[TASK] an O vacancy near the interface of SiO2 on Si3N4, 2.7 Å into the amorphous SiO2 from interface 1, at a site bonded to 2 Si (remark: one site in one model; one charge is only metastable; the same calculation in HSE06 missed its lab check): (-1/-2) charge transition level above the VBM of amorphous Si₃N₄ = 4.76 eV